DFT results

amorphous InGaZnO4 of low density (5.53 g/cm³), In atom (with a share of the trapped electrons; neighbours O at 2.11, 2.14, 2.32 and 2.47 Å; nearest metal Ga at 2.64 Å; 1.71 Å from the defect) at an O vacancy (charge 0; the missing O was bonded to 1 In and 2 Ga; nearest metals Ga at 1.6 Å, In at 1.7 Å, Ga at 2.5 Å, Zn at 3.0 Å and Ga at 3.5 Å)
functional: HSE06 on r²SCAN geometries
remark: such values missed their lab check, which had only other elements; a learned potential made the glass; the sign means little, as η is near 1
¹¹⁵In nuclear quadrupole coupling constant (C_Q): 239 MHz
EFG tensor asymmetry: 0.93